| Crystal | Symmetry | Functional | Formation energy [eV/atom] |
|---|---|---|---|
| LiMg2Ga | I4/mmm | r²SCAN | -0.18 |
| Co3LiO5 | Cm | r²SCAN+U | -1.32 |
| NaAlF4 | C2/m | r²SCAN | -3.58 |
| TmHg2Zn | Fm-3m | GGA-PBEsol | -0.38 |